Calculations on MoRuCo (Amm2) (+1% biaxial strain in the (001) plane) with LAK yield a density of states within about 0.2 eV of the Fermi level of 0.903 states/eV per atom.